r2SCAN with HSE06 band edges gives the GdSi–BeTe(110) interface (remark: this method failed a lab check: a barrier's change between two contacts on one III–V crystal; this method failed a lab check: a barrier's change between two nitrides or other such compounds on Si or Ge; 4f levels left out) an n-type Schottky barrier height of 1.36 eV and a p-type Schottky barrier height of 1.05 eV.